{"formula": "RbMnO4", "sg": "I41/a", "xc": "r²SCAN", "formation energy [eV atom⁻¹]": -1.57}
{"formula": "rhombohedral As₂BiPb", "sg": "R3m", "xc": "r²SCAN", "density [g/cm^3]": 8.56, "E_hull (compound itself excluded from the hull) [meV per atom]": 75, "E_coh [eV atom⁻¹]": 2.69, "D(EF) [per eV per atom]": 0.57}
{"formula": "cubic Mn₈Ni₃Zn₅", "sg": "Pm3̄m", "xc": "r²SCAN", "volume per atom [Å³ per atom]": 13.4}
{"formula": "orthorhombic KORb", "sg": "Pnma", "case": "gap: HSE06, wavelength: 589, thickness: 500", "xc": "r²SCAN+rVV10 with independent particles and HSE06's gap, where absorption reaches 1 per μm", "photon energy at α = 1 × 10⁴ cm⁻¹ [eV]": 4.07}
{"formula": "monoclinic CrF₆Th", "sg": "P2/c", "xc": "r²SCAN+rVV10", "remark": "the magnetic order is undecided", "magnetic moment [μB per atom]": 0.00}
{"formula": "Ni2ZnGa2Sb", "sg": "P-3m1", "xc": "GGA-PBE", "formation energy [eV atom⁻¹]": -0.25}
{"formula": "monoclinic FSSb", "sg": "Cc", "xc": "r²SCAN+D4", "formation energy [eV atom⁻¹]": -1.23}
{"formula": "Cs2MgPdF6", "sg": "I4/mmm", "xc": "r²SCAN+rVV10", "density [g/cm^3]": 5.10, "E_coh [eV atom⁻¹]": 4.15}